DFT results

1. V_O near the m-ZrO2(001)/a-SiO2 interface, site 1.8 Å inside monoclinic ZrO2, counted from interface 2, coordinated to 3 Zr: r2SCAN (remark: one site in one model; not converged with the cell's size; the same calculation in HSE06 missed its lab check) (+2/+1) charge transition level above the VBM of monoclinic ZrO2 3.45 eV